{"formula": "BaF₅Y", "sg": "P4/mmm", "case": "ε_biax = -0.75% in the (001) plane", "xc": "PBEsol", "static relative permittivity": 12.8}
{"formula": "S₂Sb₂Te", "sg": "R-3m", "case": "ε_biax = +0.75% in the (0001) plane", "xc": "optB86b-vdW", "calculated bandgap energy [eV]": 0.66}
{"formula": "Ca₃O₄Zn", "sg": "Cmmm", "case": "uniaxial strain ∥ [001]: -2.4%", "xc": "optB88-vdW", "calculated smallest direct gap [eV]": 3.026}
{"formula": "N₂TaTi", "sg": "P31m", "xc": "SevenNet-0 (machine-learned potential)", "bulk elastic modulus [GPa]": 259}
{"formula": "AlB₃Ga₃N₇", "sg": "R3m", "xc": "DD-RSH-CAM", "remark": "doubtful: the k-mesh, or the interpolation on it, may be too coarse", "calculated bandgap energy [eV]": 5.49}
{"formula": "In2Se5S", "sg": "P1", "xc": "LDA", "remark": "without LO-TO splitting", "highest optical phonon frequency at Γ [cm-1]": 298}
{"formula": "La2GaZn2Ge", "sg": "P-6m2", "xc": "PBEsol", "elastic modulus C33 [GPa]": 82.00, "elastic modulus C44 [GPa]": 48.77, "orientationally averaged unscreened plasma frequency [eV]": 3.245, "free-carrier plasma energy in the ab plane [eV]": 3.687, "free-carrier plasma energy in the c direction [eV]": 2.099, "(ρλ)_avg over directions [10⁻¹⁶ Ω m²]": 14.62}
{"formula": "CdThBr6", "sg": "C2/m", "xc": "r2SCAN+D3(BJ)", "lowest zone-centre optic mode frequency (negative when imaginary) [cm-1]": 37.86}
{"formula": "O₂Rb₂Zn", "sg": "Ibam", "xc": "evGW0@r2SCAN", "calculated smallest direct gap [eV]": 4.190}
{"formula": "H₂NiTi₂", "sg": "I4/mmm", "xc": "HSE06", "remark": "doubtful: it relaxed to a cell whose proportions differ from the given one's by over 8%; without LO-TO splitting", "highest optical phonon frequency at Γ [cm-1]": 1376}
{"formula": "InMgP", "sg": "P3m1", "xc": "PET-OMat-S (machine-learned potential)", "lowest zone-centre optic mode frequency (negative when imaginary) [cm-1]": 125.7}
{"formula": "Ru₃Si₂Ta", "sg": "P4/mmm", "xc": "vdW-DF-cx", "average DOS within approximately ±0.4 eV of the Fermi level [states/eV per atom]": 0.514}